We ran r2SCAN+D3(BJ) on LiBGeO4 (No. 82) and found that its CBM effective mass is 0.59 mₑ. When A15 Mo3Ge (No. 223) is calculated with DFT-r2SCAN, the volume is 15.1 Å^3/atom.